First-principles data

monoclinic HfO₂ (P2₁/c, no. 14), sulfur–magnesium complex (S_O–Mg_Hf), charge state +4, 3-fold coordinated O site, C1 symmetry by r2SCAN meta-GGA -> average distance between the defect S atom and 2 neighboring O atoms 1.520 Å, net μ_spin 0 μ_B